{"compound": "ZnIn₂MnO₆", "space_group": "R3", "system": "Pb dopant on an In site (site 1 of 2), sublattice concentration 1/8", "method": "evGW@r2SCAN", "remark": "doubtful", "theoretical largest energy gap near the Fermi level [eV]": 1.541}
{"compound": "Ti₃Fe₃As₂P", "space_group": "P6̄", "method": "MACE-MPA-0 (machine-learned potential)", "incompressibility [GPa]": 183}
{"compound": "Sn₅BiSe₆ (010)", "space_group": "C2/m", "system": "6.2 Å thick film", "method": "r2SCAN+SOC", "remark": "doubtful", "E_vac − EF [eV]": 4.22}
{"compound": "ordered Ga₂S₂Te₀.₇₅Se₀.₂₅", "space_group": "Pmm2", "method": "HSE06", "mean separation ⟨d⟩ between selenium and its 2 closest neighbors [Å]": 2.366}
{"compound": "ilmenite-type calcium tin oxide", "system": "Au dopant on a Sn site, 25% Au-doped", "method": "EV93", "theoretical occupied-unoccupied gap [eV]": 0.563}
{"compound": "ZrPd12Bi3", "space_group": "P4/mmm", "system": "neutral Kr interstitial, 32-atom cell", "method": "r2SCAN", "maximum host-atom displacement [Å]": 0.922}
{"compound": "Li₂PdTeO₆", "space_group": "R3", "system": "neutral vacancy on the Pd sublattice, supercell size: 40 atoms, reference: pure elements", "method": "LDA", "remark": "doubtful: it includes the strain energy of another functional's geometry", "defect formation energy [eV]": 7.06}
{"compound": "Sc₂NiAl₈", "space_group": "P4/mmm", "system": "Zr dopant on a Sc site, sublattice concentration 1/8", "method": "PBEsol", "substitution energy E_sub [eV]": -0.07}
{"compound": "A15 Nb₃Ir", "system": "Ta dopant on a Nb site, sublattice concentration 1/24", "method": "r2SCAN", "density of states within about 0.4 eV of the Fermi energy [states/eV per atom]": 0.685}
{"compound": "MgCd₃Zn₂O₆", "space_group": "R3", "system": "Ca dopant on a Mg site, sublattice concentration 1/4", "method": "r2SCAN", "cell parameter a [Å]": 5.904, "c [Å]": 16.88, "average nearest-neighbor distance at the 4-coordinate dopant site [Å]": 2.250, "relative change in mean atomic volume [%]": 1.540}
{"compound": "L21 MnCo₂Si", "system": "Cd dopant on a Mn site, 25% Cd-doped", "method": "PBEsol", "cell parameter a [Å]": 5.621, "average nearest-neighbor distance at the 8-coordinate dopant site [Å]": 2.512, "relative change in mean atomic volume [%]": 3.294}
{"compound": "Ba₂TiSe₄", "system": "(100) slab, approximately 7 Å thick, indexed in the unit cell of the ordered structure", "method": "r2SCAN", "remark": "doubtful: the smearing may have much effect on the result", "E_vac − E_CBM [eV]": 4.12}